We ran HSE06-D3(BJ)//r2SCAN+rVV10 on the etch step (*Si)SiH2Cl + H2O(g) → *SiH + SiH2Cl(OH)(g) (H2O breaking the last Si-Si back bond) on Si(111) with one H bonded to every outermost Si atom (1.15 nm² slab cell) (remark: not checked against measurements) and found that its adsorption energy before reaction (negative if bound) is -0.19 eV, its reaction energy (from the separated reactants to the separated products) is -0.40 eV, its reaction energy (from the separated reactants to the adsorbed products, before desorption) is -0.69 eV and its desorption energy of the gaseous product is 0.29 eV.

When an In atom (neighbours O at 2.11, 2.13, 2.13, 2.19, 2.19 and 2.52 Å; nearest metal Zn at 3.09 Å; 3.36 Å from the defect) at interstitial H (charge 0; as H on metal; nearest metals Zn at 1.7 Å, In at 2.4 Å, Zn at 2.8 Å, In at 2.9 Å and Zn at 3.1 Å) in a-In-Zn-O (cation ratio In:Zn = 1:2) is calculated with HSE06 on r2SCAN geometries (remark: a learned potential made the glass; the structure isn't a minimum in HSE06; this form is never the stable one in HSE06), the net s spin on the atom (in its PAW sphere) is -0.001 electrons, the net p spin on the atom (in its PAW sphere) is -0.002 electrons and the net d spin on the atom (in its PAW sphere) is 0.000 electrons.

When gaseous Al(CH3O)Cl2 is calculated with ωB97X-D3(BJ), the dipole moment is 1.83 D.

We ran r2SCAN+rVV10 on the reaction Zr-O + H2 → Zr-H + H-O of one molecule with one Zr-O bond in ZrO$_2$ with an amorphous structure (one bond chosen as representative, 2.12 Å long, coordination 7 O at the attacked Zr and 3 Zr at the leaving O, angles to the bond at that O 107° and 108°) (remark: a learned potential made the glass; other bonds change too; the attacked bond doesn't fully break) and found that its zero-point correction to the transition-state energy (relative to the free gas and the empty glass) is 0.16 eV and its zero-point correction to the reaction energy (from the free gas and the empty glass) is 0.27 eV.

When the etch step *OH + *OH → *O + H2O(g) (H2O forming from OH and a neighbouring OH; once the site has reacted with 2 HBr) on clean SrO-terminated (001) surface of tetragonal SrTiO$_3$ (1.21 nm² slab cell) is calculated with r2SCAN+rVV10 (remark: not checked against measurements; the initial surface may have a lower form), the reaction energy (to the separated products) is 1.52 eV.

When the bound N–vacancy pair, with the vacancy on the Al site, in TiAl$_3$ intermetallic (#139) (minimum-energy V_Al site, N neighbors: 3 Al + 2 Ti, incl. E$_f$(V_Al), μ_N from N$_2$(g), μ_Al from elemental Al) is calculated with r2SCAN+rVV10 on rescaled r2SCAN geometries (remark: not checked against measurements), the solution energy (without zero-point energy) is 0.54 eV and the solution energy (with zero-point energy from r2SCAN) is 0.56 eV.

We ran HSE06 ΔSCF on r2SCAN geometries on an In atom (with a share of the trapped electrons; neighbours O at 2.13, 2.14, 2.17 and 2.20 Å; nearest metal Zn at 2.68 Å; 2.29 Å from the defect) at an O vacancy (charge 0; the missing O was bonded to 1 In and 4 Zn; nearest metals Zn at 1.7 Å, Zn at 1.7 Å, In at 2.3 Å, Zn at 2.3 Å and Zn at 2.4 Å) in amorphous In-Zn oxide (In:Zn = 1:5) (remark: not checked against measurements; a learned potential made the glass; it may ionize in a larger cell) and found that its core-level In 3d binding-energy shift (relative to its element's mean in the defect-free film) is -0.40 eV.

When rock salt AlN with Lu on 16.7% of the cation sites (stress-free, one quasi-random Al40Lu8N48 cell) is calculated with r2SCAN+rVV10 (remark: not checked against measurements), the lattice constant a is 4.188 Å.

We ran HSE06 hybrid DFT on an O vacancy binding two H atoms in amorphous In-Ga-Zn-O (In:Ga:Zn = 2:1:2) (remark: a learned potential made the glass; not checked against measurements) and found that its standard deviation over sites of the lowest single-hop barrier (charge 0, H moves among the metals) is 0.16 eV.

When a Si vacancy with added 2 H near the interface of SiO2 on Si(001) (model 3) (z = 3.4 Å into Si, with z = 0 at interface 1) is calculated with HSE06 hybrid DFT (remark: one site in one model; one charge is only metastable; includes a wider rearrangement of the stack; this method missed its lab check), the transition level above valence band of Si (+1/0) is -0.03 eV.

We ran RPBE + defect scattering theory on a copper dopant on a platinum site in platinum silicide (PtSi) (#62) (remark: not checked against measurements; the crystal distorts easily, so it may depend on the cell) and found that its residual resistivity in the dilute limit (averaged over directions) is 15.3 μΩ cm per at.%.

We ran r2SCAN+rVV10 on a surface Y atom (bonded to 5 O, and to Cl of the adsorbate; 0.8 Å below the adsorbate-free surface's top heavy atom; one of 3 alike) beside reacted MoO2Cl2 (split into ClMoO2 (on O and Y) and Cl (on Y)) on clean (111) facet of bixbyite-structured Y$_2$O$_3$ (surface coverage 0.52 nm⁻²) (remark: other products may be lower) and found that its shortest bond length Y-O is 2.17 Å, its longest bond length Y-O is 2.38 Å and its bond length Y-Cl (to the adsorbate) is 2.88 Å.

We ran r2SCAN+rVV10 on H2 adsorbed on Cu2O(100) with 5.6 bridging OH per nm² (a model of copper's native oxide), carrying the product of Mo(CO)6 → Mo(CO)5* + CO (1.43 nm² cell) (remark: not checked against measurements) and found that its molecular adsorption energy (negative if bound) is -0.09 eV.

When Ti on Si's site in 4H-SiC (P63mc) (4H polytype, charge -1, spin 1/2, on the quasi-cubic site of Si, about C1 symmetry, nucleus: C with 3 Si at 1.84 to 1.85 Å and 1 Ti at 2.12 Å, 2.12 Å from the atom with the most spin) is calculated with DD-PBE0 on HSE06 geometries (remark: not fully relaxed; sensitive to the k-mesh), the isotropic ¹³C hyperfine coupling a is -13.6 MHz, the axial ¹³C hyperfine coupling b (A∥ = a + 2b) is -0.81 MHz and the net spin on the atom (in its Voronoi cell) is 0.019 electrons.

We ran HISS on an osmium dopant on an aluminum site in alpha-Al$_2$O$_3$ (#167) (μ$_{tot}$(q = -2) = 1 μB, μ$_{tot}$(q = -3) = 0 μB) (remark: one charge is never the lowest (negative U); this method missed its lab check) and found that its transition level above valence band (-2/-3) is 8.00 eV and its transition level below conduction band (-2/-3) is 1.45 eV.

We ran scalar-relativistic CCSD(T) on an isolated system of one neutral oxygen atom and one neutral sodium atom (state: lowest found, energy reference: free atoms) (remark: not checked against measurements) and found that its interaction energy (0.3 Å apart) is 946.4 eV, its interaction energy (0.35 Å apart) is 657.0 eV, its interaction energy (0.4 Å apart) is 463.1 eV, its interaction energy (0.45 Å apart) is 331.4 eV, its interaction energy (0.5 Å apart) is 240.0 eV and its interaction energy (0.6 Å apart) is 131.4 eV.

We ran r2SCAN+rVV10 on the reaction Ru(dmbd)(CO)3 → Ru(dmbd)(CO)2* + CO* (Ru(dmbd)(CO)3 = tricarbonyl(2,3-dimethylbutadiene)ruthenium) at a full inhibitor layer of trimethoxy(propyl)silane (bound by Si(nPr)(OMe)3 → SiC5H13O2* + CH3O*; 1.7 per nm²) on pristine (100) surface of TiN (in-plane cell area 1.78 nm²) (remark: an unconfirmed saddle) and found that its reacting Ru-C distance at the transition state is 3.23 Å and its reacting C-Ti distance at the transition state is 2.91 Å.

We ran ωB97X-D3(BJ) on the transition state of the gas-phase reaction Hf(CH3O)(MeCp)2(CH3) + cyclo[NHSiH2NHSiH2] → Hf(cyclo[NSiH2NHSiH2])(CH3O)(MeCp)2 + CH4 (singlet path; second reactant: a molecular model of a silazane ring of two Si; surface modeled: silicon nitride) and found that its H-C distance (forming bond) is 1.48 Å and its H-C Mayer bond order (forming bond) is 0.40.

When the gas-phase reaction Hf(OMe)4(NHMe2) → Hf(OMe)4 + HNMe2 is calculated with a collision-limit estimate on ωB97M(2)//PBE0-D3(BJ) (remark: not checked against measurements), the log10 of an upper bound on the high-pressure rate constant in s⁻¹ (200 °C) is 9.3, the log10 of an upper bound on the high-pressure rate constant in s⁻¹ (300 °C) is 10.7 and the log10 of an upper bound on the high-pressure rate constant in s⁻¹ (400 °C) is 11.7.

We ran B2GP-PLYP-D3(BJ)//ωB97X-D3(BJ) on the gas-phase ion-pair formation e⁻ + InCl2(AsH3) → InCl2⁻ + AsH3⁺ + e⁻ (remark: not checked against measurements) and found that its thermochemical threshold energy at 0 K is 6.72 eV.

When the first transition state in the aqueous cleavage of the Si-O bond of SiF2-O in the ring SiF2O(SiH2O)3 (a cluster model of SiO2) by acid hydrolysis with H3O⁺ (3 further explicit waters, etchant at 1 mol/L, associative path; at this point: Si-O forms) is calculated with B3LYP-D4/C-PCM, the Si-O distance (bond to the leaving group) is 1.616 Å, the magnitude of the imaginary frequency is 160 cm-1, the Si-O distance (forming bond) is 2.331 Å and the angle between the forming bond and the bond to the leaving group is 82 degrees.

We ran r2SCAN ΔSCF on r2SCAN+rVV10 geometries on a Si atom (in Br3Si; bonded to 3 Br, and to Si of the surface) of reacted SiBr4 (split into Br3Si (on Ni and Si) and Br (on Si)) on clean NiSi(010) surface (indexed in Pnma with b as the shortest axis) (surface coverage 0.89 nm⁻²) (remark: not checked against measurements; the thin slab distorts; the surface is metastable, as it has a lower form; other products may be lower) and found that its core-level Si 2p3/2 binding-energy shift (relative to Si bonded to 4 Br in gaseous SiBr4, after adding the adsorbate-free surface's work function) is -3.19 eV, its initial-state part of the Si 2p3/2 shift (relative to Si bonded to 4 Br in gaseous SiBr4, after adding the adsorbate-free surface's work function) is -0.87 eV and its final-state (screening) part of the Si 2p3/2 shift (relative to Si bonded to 4 Br in gaseous SiBr4, after adding the adsorbate-free surface's work function) is -2.32 eV.

When a (100) superlattice of rutile TiO2 and SnO2 (2 and 1 cation planes in turn, stress-free, space group Pnn2) is calculated with r2SCAN+rVV10 (remark: not checked against measurements; the rutile cell can't hold a distortion that may lower it), the mean bond length of Ti is 1.960 Å, the shortest bond of Ti is 1.904 Å, the effective coordination number of Ti is 5.9, the largest displacement of Ti from its ideal site is 0.09 Å, the mean bond length of Sn is 2.044 Å and the shortest bond of Sn is 2.030 Å.

We ran r2SCAN with a full core hole on an O atom (neighbours Ga at 1.91 Å (which has 4 O), Zn at 1.93 Å (4 O), Zn at 1.95 Å (4 O), Zn at 2.00 Å (3 O)) in amorphous InGaZnO_x (In/Ga/Zn molar ratio 1/1/4) (quenched, defect-free, sample ID 1, 1 eV broadening applied, energy calibrant: measured ZnO peak) (remark: not checked against measurements; a learned potential made the glass) and found that its peak cross-section of the O K-edge absorption (1st of 3 peaks) is 1.25 Mb, its peak cross-section of the O K-edge absorption (2nd of 3 peaks) is 0.94 Mb and its peak cross-section of the O K-edge absorption (3rd of 3 peaks) is 0.44 Mb.